DFT results

Pb2Mg2SeTe3 in P-4m2
functional: LAK
formation energy: -0.71 eV per atom

BaMg2AgSi in I4mm
functional: r2SCAN-L
remark: doubtful: the average over energy may be far from the value at the Fermi level itself, and can even change the other way
electronic DOS in a window of about ±0.2 eV centered on the Fermi energy: 0.441 states/eV per atom

Ga6NPAs4 in Pm
functional: LDA
calculated VBM–CBM gap: 0.00 eV

Cs2Mg2KTlTe4 in Cm
functional: HSE06
calculated smallest valence-to-conduction band gap at the same k-point: 2.546 eV
harmonic mean of the directional hole effective masses: 0.742 mₑ